Formula; Case; Theory; Remark; Result
diamond cubic Si; substitutional Mo atom (MoSi), charge -1, spin 1/2, about D2d symmetry, nucleus: Si with 3 Si at 2.35 to 2.36 Å and 1 Mo at 2.41 Å, 2.41 Å from the atom with the most spin, mean of 4 alike; r²SCAN on HSE06 geometries; the isotropic part lacks core polarization; "²⁹Si isotropic hyperfine coupling constant 40.8 MHz; axial spin-dipolar term b of the ²⁹Si A-tensor (A∥ = a_iso + 2b) 0.79 MHz"
pair of neutral Cl and K atoms in vacuum; Cl → K (at rest), vs. E_lab, classical scattering on the repulsive part of V(r), lowest state found; scalar-relativistic r²SCAN; not checked against measurements; "nuclear stopping cross-section Sn(E) at E = 191 eV 335 eV Å²; nuclear stopping cross-section Sn(E) at E = 572 eV 574 eV Å²; nuclear stopping cross-section Sn(E) at E = 1907 eV 840 eV Å²; nuclear stopping cross-section Sn(E) at E = 5720 eV 1090 eV Å²"